Simulation summary

r²SCAN predicts that VCrP2 (P-6m2) has a ρ of 5.34 g/cm3, a cohesion energy of 4.35 eV atom⁻¹ and a DOS at the Fermi level of 0.588 per eV per atom.

r²SCAN predicts that α-Ta2C (P-3m1) has a ρ of 14.99 g/cm3, a decomposition energy (negative if stable) of -126 meV atom⁻¹, a cohesion energy of 8.54 eV atom⁻¹ and a DOS at the Fermi level of 0.21 per eV per atom. When it is measured, the density is 14.8 g/cm³ (Mo2C type, pycnometer). When Ta2C (hexagonal) is measured, the cohesive energy is 8.58 eV per atom (atomization energy from thermochemical data at 298 K).

r²SCAN+rVV10 gives LuYS3 (Imm2) a ρ of 4.80 g/cm3, a decomposition energy (negative if stable) of 25 meV atom⁻¹ and a cohesion energy of 5.99 eV atom⁻¹.

r²SCAN predicts that tetragonal Zn₂CaSi₂ (I4/mmm, No. 139) has a ρ of 4.22 g/cm3, a decomposition energy (negative if stable) of 10 meV atom⁻¹, a cohesion energy of 3.21 eV atom⁻¹ and a DOS at the Fermi level of 0.14 per eV per atom.